Simulation summary

* gaseous GaCl2(NH3), name: amminedichlorogallium: ωB97M-V//ωB97X-D3(BJ) Ga 4s character of the orbital vacated on vertical ionization 38 %, Cl 3p character of the orbital vacated on vertical ionization 28 %, Ga 4p character of the orbital vacated on vertical ionization 22 %, contribution from outside the free atoms' occupied shells to the orbital emptied by vertical ionisation 7 %, RMS radius of the vertically ionized orbital 1.9 angstrom
* gaseous GaMeF, name: fluoro(methyl)gallium: ωB97M-V//ωB97X-D3(BJ) Ga 4s character of the orbital vacated on vertical ionization 34 %, Ga 4p character of the orbital vacated on vertical ionization 26 %, C 2p character of the orbital vacated on vertical ionization 20 %, F 2p character of the orbital vacated on vertical ionization 7 %, contribution from outside the free atoms' occupied shells to the orbital emptied by vertical ionisation 7 %, RMS radius of the vertically ionized orbital 1.8 angstrom
* gaseous GaClBr, name: bromochlorogallium: ωB97M-V//ωB97X-D3(BJ) Ga 4s character of the orbital vacated on vertical ionization 38 %, Br 4p character of the orbital vacated on vertical ionization 23 %, Cl 3p character of the orbital vacated on vertical ionization 17 %, Ga 4p character of the orbital vacated on vertical ionization 16 %, contribution from outside the free atoms' occupied shells to the orbital emptied by vertical ionisation 6 %, RMS radius of the vertically ionized orbital 2.0 angstrom